Compound	Space group	System	Method	Remark	Result	experimental value
HfSnSSe$_3$	No. 156	-	r2SCAN	-	hole effective mass (harmonic mean over directions) 0.296 m₀	-
wurtzite CdTe	No. 186	-	PBE	-	elastic stiffness constant C$_{33}$ 62.19 GPa; elastic stiffness constant C$_{44}$ 10.90 GPa; isotropic Poisson ratio (VRH) 0.335; aggregate compressional wave velocity V$_P$ 3.080 km/s; polycrystalline shear wave velocity 1.534 km/s; θ$_D$ from the mean sound velocity 154.8 K	CdTe (F-43m): Poisson's ratio = 0.4, longitudinal speed of sound = 3.08 km/s, Debye temperature = 158 K; CdTe (zincblende, F-43m): transverse speed of sound = 1.7 km/s (300 K)
Fe$_2$PdNi$_9$	No. 65	-	EAM (force field)	without LO-TO splitting	highest optical phonon frequency at Γ 303 cm⁻¹	-
V$_2$O$_5$	No. 59	+2% uniaxial strain along [100]	LDA	-	electron effective mass m* 2.13 m₀	-
YScO$_3$	No. 161	on the lattice of YLuO3	PBEsol	-	lowest Γ-point phonon frequency excluding acoustic modes (imaginary reported as negative) 139.9 cm⁻¹	-
SbAlP$_2$	No. 8	-	PBEsol	-	density ρ 3.763 g/cm3; mean NN distance 2.414 Å; lattice constant a 14.13 Å; b lattice parameter 3.908 Å; c 10.24 Å; angle β between the conventional lattice vectors a and c 99.36 deg	-
Al2S3	R-3c	-	PBEsol	-	cell volume per atom 17.1 Å³/atom	-
GaAl$_6$P$_7$	No. 160	+3% uniaxial strain along [1-100]	revPBE	-	E(ε) − E(0) 7.411 meV/atom; uniaxial stress (tension positive) 3.712 GPa	-
CSn$_2$	No. 74	-	LDA	-	cell volume per atom 19.8 Å³/atom	-
Ta$_8$C$_3$N$_5$	No. 25	Pmm2 order with 42% unlike pairs	MACE-MPA-0 (machine-learned potential)	-	cell volume per atom 11.1 Å³/atom	-
HfSe$_2$	No. 164	on the lattice of HfS2	LDA (VWN)	-	theoretical bandgap energy 0.00 eV	unstrained HfSe2 (CdI2 type, P-3m1): band gap = 1.13 eV (indirect, optical absorption)
rutile SnO$_2$	No. 136	-	r2SCAN	doubtful: it includes the strain energy of another functional's geometry	total energy with respect to the P6222 structure -496.6 meV/atom	-